r2SCAN+rVV10 predicts that WAs2Te2 (R3m) has an energy above competing phases of 23 meV/atom.

HSE06 with spin-orbit coupling where it matters, averaged at 300 K, over all directions gives N2 O1 Sn1 Zn2 (#119) a mean hole mass in HSE06 of 1.25 mₑ.

r2SCAN+U predicts that CuCrO4 (copper(II) chromate) (#63) has a bulk modulus of 82 GPa.

r2SCAN predicts that CoGaAl2 intermetallic (#63) has a shear modulus of 72 GPa and a Young's modulus of 179 GPa.

r2SCAN gives Al4B6O15 (R3) a mean linear thermal expansion at 300 K in the full quasi-harmonic approximation by r2SCAN of 4.1 10⁻⁶/K and a share of the positive part of the expansion at 300 K that modes with a negative Grüneisen parameter cancel, by r2SCAN of 1 %.

Boltzmann equation in r2SCAN predicts that Al2 As1 Li1 S2 (#119) (temperature: 300) has a mean lattice thermal conductivity at 300 K by the Boltzmann equation in r2SCAN of 34.05 W/(m K), a lattice thermal conductivity in r2SCAN at 300 K in the worst direction of 12.4 W/(m K), a ratio of the best direction's lattice thermal conductivity to the worst's at 300 K by the Boltzmann equation in r2SCAN of 3.61, a mean width of the phonons, as a share of their frequency, at 300 K by the Boltzmann equation in r2SCAN of 0.65 % and a share of the lattice thermal conductivity that is tunnelling between modes at 300 K by the Boltzmann equation in r2SCAN of 0.23 %.

r2SCAN+rVV10 predicts that the Ge3 Pb2 Te5(10-14) surface (#160) has a surface energy of 0.4 J/m2.

HSE06 gives HgGa2GeP4 (Pmn21) a calculated band gap of 1.8 eV.

HSE06 predicts that Bi2ZrO4S (P4/mmm) has a formation energy of -1.9 eV/atom.

r2SCAN gives Al1 Be1 O6 Sc1 Ti1 (#14) a volume of 10 Å³/atom.

r2SCAN+rVV10 gives As4 Nb2 O20 W1 Zr1 (#75) a volume of 12 Å³/atom.

r2SCAN predicts that HfMnFe2Co4 intermetallic (#139) has a net magnetic moment of 1.9 μB/atom.

r2SCAN+rVV10 predicts that Hg1 Li2 Se4 Si1 (#111) has a formation energy of -0.8 eV/atom.

r2SCAN+rVV10 gives the Ge1 Hg1 Se1(111) surface (#11) (remark: perhaps lowered by a distortion) a surface energy of 0.4 J/m2.

Boltzmann equation in r2SCAN predicts that N12 Na1 Si6 Ta1 W2 (#189) (temperature: 300) has a mean lattice thermal conductivity at 300 K by the Boltzmann equation in r2SCAN of 81.19 W/(m K), a lattice thermal conductivity in r2SCAN at 300 K in the worst direction of 1.59 W/(m K), a ratio of the lattice thermal conductivity in r2SCAN at 300 K in the best direction to that in the worst of 76.0, a mean width of the phonons, as a share of their frequency, in r2SCAN at 300 K of 0.4 % and a share of the lattice thermal conductivity that is tunnelling between modes at 300 K by the Boltzmann equation in r2SCAN of 1.55 %.

r2SCAN+U predicts that the (001) surface of magnesium vanadium oxide (Mg4VO5) (#139) has a surface energy of 1.1 J/m2.

r2SCAN gives the (0001) surface of potassium sodium oxide (KNaO2) (#194) a surface energy of 0.6 J/m2.

r2SCAN predicts that Sr3CaB8O16 (P2) has a calculated band gap of 5.7 eV.

r2SCAN+rVV10, from the optical spectrum gives lithium magnesium platinum telluride (Li3MgPt4Te4) (#215) a plasma energy of the free electrons of 4.96 eV.

r2SCAN gives Ga4ON3 (P-43m) a least plasma energy over polarisations of 4.16 eV, a ratio of the second-greatest to the greatest of the three principal plasma energies of 1, a share of sunlight that a flat surface absorbs of 51 %, a transmittance of daylight through a film 200 nm thick of 56 %, a plasmonic quality −ε1/ε2 at 555 nm of 0.00 and a reflectance at 555 nm of 1 %.

r2SCAN, with HSE06's ε∞ predicts that RbGdHf2O6 (Cmc21) has a highest vibration at Γ, with the longitudinal shift of 812 cm⁻¹.

HSE06, on the structure from r2SCANh, of the electrons alone, at long wavelengths gives AlRe3O12 (aluminum perrhenate) (#161) a refractive index in HSE06 of 1.614 and a birefringence in HSE06 of 0.030.

harmonic phonons (r2SCAN+U, with PBEsol+U's Born charges) gives iron vanadium oxide (FeV2O6) (#15) a lowest optical phonon at Γ (negative if imaginary) by r2SCAN+U of -920 cm⁻¹, a highest phonon at Γ without the LO shift by r2SCAN+U of 1005 cm⁻¹, a lowest phonon among the waves that double the cell (negative if imaginary) by r2SCAN+U of -1231 cm⁻¹, a most imaginary phonon (negative, or 0 if there is none) by r2SCAN+U of -1231 cm⁻¹ and a top of the phonon spectrum by r2SCAN+U of 1064 cm⁻¹.

r2SCAN predicts that magnesium hafnium nitride (MgHf5N6) (#12) has a volume of 11 Å³/atom.